Simulation summary

Compound & Symmetry & Functional & Mean interatomic distance between chromium and its 11 nearest neighbouring atoms [Å] \\
\hline
CrPd2Ni3P3 & Amm2 & r²SCAN & 2.625 \\